{"formula": "hydroxylated m-ZrO2(-111) surface (4.5 bridging OH/nm²)", "case": "reaction O-H* + HfI4 → O-HfI3* + HI, 1.33 nm² cell", "xc": "r2SCAN+rVV10", "remark": "this method missed its lab check on barriers; a lower path may exist; other bonds change too", "transition-state energy (relative to the separated reactants) [eV]": -2.08}
{"formula": "β-Si3N4(0001) slab carrying 6.0 OH and 6.0 NH surface groups per nm²", "case": "reaction O-[C4H12NSi]* + Hf(NMe2)4 → O-Hf(NMe2)3* + [C4H12NSi]NMe2 (Hf(NMe2)4 = tetrakis(dimethylamido)hafnium) at a full inhibitor layer of bis(dimethylamino)dimethylsilane (bound by SiMe2(NMe2)2 + H* → SiC4H12N* + C2H7N; 2.0 per nm²), 1.50 nm² cell", "xc": "optB88-vdW//r2SCAN+rVV10", "remark": "not checked against measurements; from a constrained structure, not a true saddle; the slab has a lower form", "transition-state energy (relative to the separated reactants) [eV]": 2.90, "activation barrier (from the adsorbed state) [eV]": 3.70}
{"formula": "bare Ru(0001)", "case": "reaction MoO2Cl2 → MoOCl2* + O* at a full inhibitor layer of 3-hexyne (bound by hexyne → C6H9* + ½ H2; 3.2 per nm²), 1.57 nm² cell", "xc": "rev-vdW-DF2//r2SCAN+rVV10", "remark": "not checked against measurements; from a constrained structure, not a true saddle; the inhibitors move aside, over an unknown barrier; the top may be a constrained point on the way into the layer", "transition-state energy (relative to the separated reactants) [eV]": 0.63, "shift of the transition-state energy by the inhibitor (inhibited less uninhibited surface, each at its best site) [eV]": 3.15}
{"formula": "fluorosilicate glass (SiOF) with 7% F (modelled as Si36F8O68)", "case": "reaction Si-O + NH3 → Si-NH2 + H-O of one molecule with one Si-O bond, at one 1.63 Å bond picked for a low transition state and for a low product, with the attacked Si bonded to 4 O, and the leaving O to 2 Si at an angle of 123° to the bond", "xc": "r2SCAN on r2SCAN+rVV10 geometries", "remark": "barely checked against measurements; the glass is a bond-switching model; probably about 0.2 eV too low, to judge by coupled cluster on molecules", "transition-state energy (relative to the free gas and the empty glass) [eV]": 0.61}
{"formula": "amorphous SiO2 film surface with an areal OH density of 4.1/nm²", "case": "reaction [C2H3O2]* + HfCl4 → Cl* + [C2H3O2]HfCl3 at a full inhibitor layer of acetic acid (bound by AcOH + OH* → C2H3O2* + H2O; 3.4 per nm²), 1.45 nm² cell", "xc": "rev-vdW-DF2//r2SCAN+rVV10", "remark": "not checked against measurements; an unconfirmed saddle; one patch of a glass that a learned potential made; the slab has a lower form", "transition-state energy (relative to the separated reactants) [eV]": 0.06, "activation barrier (from the adsorbed state) [eV]": 1.18}
{"formula": "amorphous HfO2 film surface with an areal OH density of 6.7/nm²", "case": "reaction O-H* + Hf(NMe2)4 → O-Hf(NMe2)3* + HNMe2 (Hf(NMe2)4 = tetrakis(dimethylamido)hafnium) at a full inhibitor layer of trichloro(propyl)silane (bound by Si(nPr)Cl3 + H* → SiC3H7Cl2* + HCl; 2.5 per nm²), 1.19 nm² cell", "xc": "r2SCAN+rVV10", "remark": "not checked against measurements; a higher saddle may lie on the way; a surface atom is drawn up, over an unknown barrier; an unconfirmed saddle; one patch of a glass that a learned potential made", "transition-state energy (relative to the separated reactants) [eV]": 0.99, "activation barrier (from the adsorbed state) [eV]": 1.89, "shift of the transition-state energy by the inhibitor (inhibited less uninhibited surface, each at its best site) [eV]": 3.05}
{"formula": "glassy TiO2", "case": "reaction Ti-O + H2 → Ti-H + H-O of one molecule with one Ti-O bond, mean over 3 typical bonds", "xc": "PBE0-D3(BJ) on r2SCAN+rVV10 geometries", "remark": "barely checked against measurements; a learned potential made the glass; probably about 0.2 eV too low, to judge by coupled cluster on molecules; the search is unsure in glasses with a metal; reducing the cations instead may be far more favourable; at some sites the attacked bond doesn't fully break; at some sites it includes a lasting rearrangement of the glass", "transition-state energy (relative to the free gas and the empty glass) [eV]": 1.98}
{"formula": "pristine TiN(100)", "case": "reaction Ru(tmm)(CO)3 → Ru(tmm)(CO)2* + CO* (Ru(tmm)(CO)3 = tricarbonyl(trimethylenemethane)ruthenium) at a full inhibitor layer of benzenethiol (bound by PhSH → C6H5S* + ½ H2; 2.8 per nm²), less one molecule per cell,, 1.78 nm² cell", "xc": "r2SCAN+rVV10", "remark": "not checked against measurements; a spectator ligand has slipped on or left its metal; an unconfirmed saddle", "transition-state energy (relative to the separated reactants) [eV]": 0.48, "shift of the transition-state energy by the inhibitor (inhibited less uninhibited surface, each at its best site) [eV]": 1.25}
{"formula": "amorphous Al2O3 film surface with an areal OH density of 7.2/nm²", "case": "reaction [C6H6N]* + Mo(NtBu)2(NMe2)2 → NMe2* + [C6H6N]Mo(NtBu)2(NMe2) (Mo(NtBu)2(NMe2)2 = bis(tert-butylimido)bis(dimethylamido)molybdenum) at a full inhibitor layer of aniline (bound by aniline + OH* → C6H6N* + H2O; 4.5 per nm²), 1.11 nm² cell", "xc": "r2SCAN+rVV10", "remark": "not checked against measurements; a higher saddle may lie on the way; a surface atom is drawn up, over an unknown barrier; an inhibitor lifts off the surface, over an unknown barrier; from a constrained structure, not a true saddle; includes a rearrangement of the surface; one patch of a glass that a learned potential made; the slab has a lower form; the top may be a constrained point on the way into the layer", "transition-state energy (relative to the separated reactants) [eV]": 2.59}
{"formula": "clean tungsten (110) surface", "case": "reaction Mo(CO)6 → Mo(CO)5* + CO* at a full inhibitor layer of methanesulfonic acid (bound by MeSO3H → CH3SO3* + ½ H2; 6.1 per nm²), 1.48 nm² cell", "xc": "rev-vdW-DF2//r2SCAN+rVV10", "remark": "not checked against measurements; from a constrained structure, not a true saddle", "transition-state energy (relative to the separated reactants) [eV]": 7.66, "activation barrier (from the adsorbed state) [eV]": 7.95, "shift of the transition-state energy by the inhibitor (inhibited less uninhibited surface, each at its best site) [eV]": 12.50}
{"formula": "glassy Si2N2O", "case": "reaction Si-O + HF → Si-F + H-O of one molecule with one Si-O bond, at one 1.63 Å bond picked for a low transition state, with the attacked Si bonded to 3 O and 1 N, and the leaving O to 2 Si at an angle of 120° to the bond", "xc": "rev-vdW-DF2 on r2SCAN+rVV10 geometries", "remark": "barely checked against measurements; a learned potential made the glass; probably about 0.2 eV too low, to judge by coupled cluster on molecules; the attacked bond doesn't fully break", "transition-state energy (relative to the free gas and the empty glass) [eV]": 0.09, "activation barrier (from the molecule's lowest state beside the bond) [eV]": 0.61}
{"formula": "clean copper (111) surface", "case": "reaction [CHO2]* + HfCp(NMe2)3 → NMe2* + [CHO2]Hf(C5H5)(NMe2)2* (HfCp(NMe2)3 = (cyclopentadienyl)tris(dimethylamido)hafnium) at a full inhibitor layer of HCOOH (bound by HCOOH → CHO2* + ½ H2; 6.7 per nm²), less one molecule per cell,, 1.48 nm² cell", "xc": "optB88-vdW//r2SCAN+rVV10", "remark": "not checked against measurements; an unconfirmed saddle", "transition-state energy (relative to the separated reactants) [eV]": -0.64, "activation barrier (from the adsorbed state) [eV]": 0.52}
{"formula": "amorphous SiCN:H with a hydrogen content of 39 at.% (simulation cell Si36N22C28H54)", "case": "reaction Si-H + HCl → Si-Cl + H2 of one molecule with one Si-H bond, at one 1.49 Å bond picked as typical, with the attacked Si bonded to 2 H and 2 C, and the leaving H to 1 Si", "xc": "r2SCAN+rVV10", "remark": "barely checked against measurements; the glass is a bond-switching model; probably about 0.2 eV too low, to judge by coupled cluster on molecules", "transition-state energy (relative to the free gas and the empty glass) [eV]": 0.88, "activation barrier (from the molecule's lowest state beside the bond) [eV]": 1.50}
{"formula": "Si32C16O48H32 model of organosilicate glass (SiCOH) in which one bridge in four is CH2", "case": "reaction Si-O + HCl → Si-Cl + H-O of one molecule with one Si-O bond, at one 1.63 Å bond picked for a low product, with the attacked Si bonded to 3 O and 1 C, and the leaving O to 2 Si at an angle of 148° to the bond", "xc": "PBE0-D3(BJ) on r2SCAN+rVV10 geometries", "remark": "barely checked against measurements; the glass is a bond-switching model; probably about 0.2 eV too low, to judge by coupled cluster on molecules", "transition-state energy (relative to the free gas and the empty glass) [eV]": 1.45, "activation barrier (from the molecule's lowest state beside the bond) [eV]": 1.59}
{"formula": "glassy GeS2", "case": "reaction Ge-S + H2O → Ge-OH + H-S of one molecule with one Ge-S bond, mean over 3 typical bonds", "xc": "PBE0-D3(BJ) on r2SCAN+rVV10 geometries", "remark": "barely checked against measurements; a learned potential made the glass; probably about 0.2 eV too low, to judge by coupled cluster on molecules; a higher saddle may lie on the way; at some sites a higher saddle may lie on the way", "transition-state energy (relative to the free gas and the empty glass) [eV]": 0.85}
{"formula": "amorphous Ta2O5 with 4.7 OH per nm²", "case": "reaction O-H* + Ru(tmm)(CO)3 → O-Ru(CO)3(tmm·H)* (Ru(tmm)(CO)3 = tricarbonyl(trimethylenemethane)ruthenium) at a full inhibitor layer of aniline (bound by aniline + OH* → C6H6N* + H2O; 3.9 per nm²), less one molecule per cell,, 1.27 nm² cell", "xc": "HSE06-D3(BJ)//r2SCAN+rVV10", "remark": "not checked against measurements; one patch of a glass that a learned potential made; the slab has a lower form", "transition-state energy (relative to the separated reactants) [eV]": 0.64, "activation barrier (from the adsorbed state) [eV]": 1.29, "shift of the transition-state energy by the inhibitor (inhibited less uninhibited surface, each at its best site) [eV]": 0.50, "reaction energy (from the separated reactants to the adsorbed products) [eV]": -0.57}